First-principles data

When erbium-doped HfO₂ in the polar Pca2_1 phase, Er on 12.5% of cation sites with compensating V_O on 3.12% of O sites (stress-free, one quasi-random Hf28Er4O62 cell, single domain, axis 1 the long one and 3 along the polarization as counted from fluorite) is calculated with HSE06 hybrid DFT (remark: not checked against measurements), the piezoelectric constant e33 is -0.59 C/m², the piezoelectric constant e31 is -0.46 C/m², the piezoelectric constant e32 is -0.96 C/m², the piezoelectric constant e15 is 0.11 C/m² and the piezoelectric constant e24 is 0.58 C/m².